First-principles data

Crystal	Space group	System	Method	Work function φ [eV]
BaAuNiSn2 (100) surface	P4/nmm	4.7 Å thick film	DFT-r2SCAN	2.83
Mg3AuAg2	-	film with its surfaces parallel to the (101) planes, parent-cubic {310} orientation, thickness of about 9 Å, with replacement of the outermost silver by cadmium	TM	3.70
Fe4Pd5	I4/mmm	(100) surface, 8.0 Å film	DFT-HSE06	4.27
TaPt (100) surface	Pmma	11.5 Å thick film	DFT-PBEsol	4.97